PBEsol run on interstitial S at the asymmetric 52.2° grain boundary (3 -4 0)/(2 -11 10) (Σ75) in fcc Cu, site ranked 2 of 62 from the most stable by a learned potential, 1.04 solute atoms per nm² (remark: not checked against measurements) finished: segregation energy from its most stable site in bulk Cu (negative if bound) = -1.02 eV